DFT results

Compound & System & Method & Remark & ⁶⁷Zn quadrupole coupling constant (C_Q) [MHz] & Electric field gradient asymmetry parameter \\
\hline
InGaZnO$_4$ quenched into the amorphous state at 3 K ps⁻¹ & Zn atom (neighbours O at 1.89, 1.94, 2.11 and 2.13 Å; nearest metal Ga at 2.73 Å; 3.78 Å from the defect) at an O vacancy (charge +2; the missing O was bonded to 2 Ga and 1 Zn; nearest metals Ga at 1.9 Å, Zn at 1.9 Å, Ga at 2.0 Å, Zn at 3.2 Å and Zn at 3.3 Å) & r2SCAN & such values missed their lab check; a learned potential made the glass & -26.8 & 0.78 \\